First-principles data

When the cesium barium fluoride Cs2BaF4 (I4/mmm, tetragonal) is calculated with vdW-DF, the mean electron mass is 0.50 m_e.